First-principles data

[HSE06] orthorhombic Fe2Pd7(010) (space group Fmmm, no. 69), 11.3 Å slab: computed VBM–CBM gap = 0.0 eV
[r²SCAN+D3(BJ)] rhombohedral CdRhF6 (space group R-3, no. 148): computed largest energy gap near the Fermi level = 1.876 eV, computed ε(lowest unoccupied) − ε(highest occupied) = 0.362 eV
[MACE-MPA-0 (machine-learned potential)] tetragonal Li2Cu2TiS4 (space group I-42m, no. 121): Hill shear modulus = 20.90 GPa, polycrystalline Young's modulus (Hill) = 53.16 GPa, C11 = 80.51 GPa, C12 = 24.23 GPa, C13 = 22.61 GPa, C33 = 55.13 GPa
[r2SCAN] NiAs-type BaO (space group P6_3/mmc, no. 194), W_Ba, substitution level 1/18 (remark: doubtful: the moment doesn't fit the electron count, so bands are partly filled on this k-mesh): total magnetic moment per cell = 2.724 Bohr magnetons, maximum atom-resolved spin moment = 1.245 Bohr magnetons
[r²SCAN+D3(BJ)] trigonal Zr2TiSn2Se10 (space group P3m1, no. 156), Zr_Sn^0 (site 1 of 2), relative to the pure elements, supercell of 45 atoms: formation energy = -2.7 eV
[HSE06] CoNi2Zn (space group R-3m): electronic DOS in a window of about ±0.2 eV centered on the Fermi energy = 0.492 states/eV per atom, spin polarization around the Fermi energy = -54.21 %, maximum atom-resolved spin moment = 2.090 Bohr magnetons
[PBEsol] Mg3ZnN (space group Pm-3m): ΔHf = -0.3 eV/atom
[optPBE-vdW] LiRuO3 (space group R-3c), (11-20) surface, 10.1 Å film: electronic DOS in a window of about ±0.2 eV centered on the Fermi energy = 0.396 states/eV per atom